First-principles data

Within r2SCAN, a (010)-oriented surface of Ca$_2$Zn$_3$Ge (calcium zinc germanide) (Pmc2$_1$) (t$_{film}$ = 7.7 Å) is found to have a surface energy of 1.02 J/m2.

A (001)-oriented surface of FeCo$_4$Ni$_7$ intermetallic (P$\bar{1}$) (t$_{film}$ = 6.0 Å) was studied in r²SCAN+rVV10, where its density of states within about 0.2 eV of the Fermi level equals 0.888 states/eV per atom, its spin polarisation near the Fermi level equals -67.56 % and its largest spin moment on one atom equals 3.094 μB.

Within PBEsol, Sc at the Ni position in Ni$_2$In$_3$ intermetallic (P$\bar{3}$m1) (x_Sc = 5.56%) is found to have a density of states within about 0.4 eV of the Fermi level of 0.362 states/eV per atom.

Ga at the C position (next to 4 Sn) in SnSi$_3$C (Imm2) (1 of 10 replaced) was studied in r2SCAN, where its lattice constant a equals 3.683 Å, its lattice constant b equals 3.787 Å, its lattice constant c equals 26.89 Å, its mean distance from the doped site to its 4 nearest neighbours equals 2.507 Å and its change in volume per atom equals 2.105 %.

Within LDA, Cs substituting for Ba in Li2BaCaP2 (P-3m1) (1 in 4) (remark: doubtful: it includes the strain energy of another functional's geometry) is found to have a substitution energy of 2.33 eV.

A (100)-oriented surface of WMo$_{10}$ intermetallic (C2/m) (t$_{film}$ = 4.8 Å) was studied in PBEsol, where its work function equals 4.28 eV.

Within r2SCAN, a neutral Cd vacancy (site 1 of 6) in ordered Cd$_{0.75}$Zn$_{0.25}$S (P3m1) (pure-element reservoirs, 48-atom supercell) is found to have a defect formation energy of 4.48 eV.

Within HSEsol, Cd substituting for Ta in TaIrSi (Pnma) (1 in 8) is found to have a density of states within about 0.4 eV of the Fermi level of 0.238 states/eV per atom.

Au substituting for Pt in Pt4Cu3Al (C2/m) (1 in 16) was studied in MACE-MPA-0 (machine-learned potential), where its substitution energy equals 0.48 eV.

Within BEEF-vdW, a (010)-oriented surface of UCoGe (uranium cobalt germanide) (Pnma) (t$_{film}$ = 6.5 Å) is found to have a density of states within about 0.2 eV of the Fermi level of 1.444 states/eV per atom, a spin polarisation near the Fermi level of 51.65 % and a largest spin moment on one atom of 1.816 μB.

A neutral Zn-on-Te antisite defect (site 3 of 4) in Cd$_5$Zn$_2$Se$_3$Te$_4$ (P1) (supercell size: 28 atoms) was studied in PBEsol, where its mean outward shift of the defect site's first shell of neighbours equals -0.172 Å and its largest shift of a host atom equals 0.891 Å.

A neutral Ta vacancy in Mg$_2$TaAlB$_8$ (magnesium tantalum aluminum boride) (P6/mmm) (pure-element reservoirs, 48-atom supercell) was studied in PET-OMAD-S (machine-learned potential), where its defect formation energy equals 3.94 eV.